crystal  space group  method  work function Φ [eV]
WB4 (10-10)  P6_3/mmc  DFT (r2SCAN)  5.37